compound; system; theory; remark; excess normal force per unit width per face along the 6.20 Å cell edge (positive in tension) [N/m]; excess in-plane normal force per unit width per face perpendicular to the 6.20 Å cell edge (positive in tension) [N/m]; excess shear stress per face along the 6.20 Å cell edge (absolute value) [N/m]
a free-standing (0001) film of 2 cation layers cut from wurtzite (P63mc) AlN; 2×2 cell, with 1 × (N³⁻ added on the positive face and N³⁻ taken off on the negative face) per 33 Å² cell, faces named by its polarization as cut; r2SCAN+rVV10; "not checked against measurements; the film left that phase as it relaxed, and what it became depends on the search; the phase may yet survive in DFT"; -0.06; -0.13; 0.00